Calculated properties

(111)-oriented TiN with one NH on every N site of the next growth layer, Ru atom (bonded to 4 O) of intact adsorbed RuO4, coverage 1.08 per nm² by r²SCAN on r²SCAN+rVV10 geometries (remark: an idealized termination; a bond of the surface opens) → Bader charge of Ru (ground state) 1.83 e, Bader charge of Ru (with the core hole, counting its charge) 1.38 e, adsorbate's gain of Bader electrons with the core hole (which overstates the charge transfer) 1.11
IrSi in Pnma, Ru on Ir's site by r2SCAN → Bader charge of Ru -0.57 e, magnetic moment of Ru 0 μB, relaxation volume -0.9 Å³, shortest Ru-Si distance 2.42 Å, shortest Ru-Ir distance 2.84 Å
additional ruthenium atom in the amorphous SrTiO3 matrix, charge +4, mean over cells' lowest sites by r2SCAN (remark: a learned potential made the glass) → Bader charge of Ru 1.82 e, net spin moment 2 μB
H–Ge(100)(2×1) with one Ge–H bond per dimer atom, Ru atom (in HO3Ru; bonded to 3 O, and to 2 Ge of the surface) of reacted RuO4 (split into GeHO3Ru (with GeH from the slab, on Ge) and O (on Ge)), coverage 0.78 per nm² by r²SCAN on r²SCAN+rVV10 geometries (remark: other products may be lower; less sure, as electrons probably drifted into a level that the hole pulls down) → Bader charge of Ru (with the core hole, counting its charge) 0.76 e, adsorbate's gain of Bader electrons with the core hole (which overstates the charge transfer) 1.06
additional ruthenium atom in the amorphous La2Hf2O7 matrix, charge +2, mean over cells' lowest sites by r2SCAN (remark: a learned potential made the glass) → Bader charge of Ru 1.02 e, net spin moment 2 μB
ruthenium interstitial in hydrogenated silicon nitride glass (SiN:H), 20 at.% hydrogen, charge 0, mean over cells by r2SCAN (remark: the glass is a bond-switching model) → Bader charge of Ru (at the transition state of migration) 0.20 e, net spin moment (at the transition state of migration) 0.0 μB, strain energy of the glass (at the transition state of migration) 5.30 eV
an extra Ru atom in amorphous CaMgSi2O6, charge 0, mean over cells by r2SCAN (remark: a learned potential made the glass) → Bader charge of Ru (at the transition state of migration) -0.02 e, net spin moment (at the transition state of migration) 1 μB, distance from Ru to its nearest atom (at the transition state of migration) 2.06 Å, strain energy of the glass (at the transition state of migration) 2.18 eV
bare Ru(0001), surface Ru atom (bonded to 9 Ru, and to Hf of the adsorbate; 0.1 Å above the adsorbate-free surface's top heavy atom) beside intact adsorbed Hf(MeCp)2Me(OMe), coverage 0.63 per nm² by r²SCAN on r²SCAN+rVV10 geometries (remark: partly dissociated, with a bond stretched by over 18%; at best metastable, as a reacted form is lower) → Bader charge of Ru (ground state) 0.01 e, Bader charge of Ru (with the core hole, counting its charge) -0.26 e
Ag in Fm-3m, cubic, substitutional ruthenium by r2SCAN → Bader charge of Ru 0.06 e, magnetic moment of Ru 1.64 μB, relaxation volume -2.9 Å³, shortest Ru-Ag distance 2.88 Å